Computed values

1. Au transport along the Σ11 (113)/[1-10] symmetric tilt grain boundary in face-centred cubic Ir: RPBE (remark: the same calculation in r2SCAN missed its lab check) excess energy of Au on a substitutional site over the most favorable Au configuration there 0.00 eV, energy of the Au_Ir–V_Ir pair relative to the most stable Au state there 0.95 eV